Simulation summary

Experimentally, FeSi2 (β, Cmce) has a band gap of 0.86 eV (77 K, indirect, optical measurements). Within HSE06, alpha-FeSi₂ is found to have a theoretical band gap of 0.00 eV.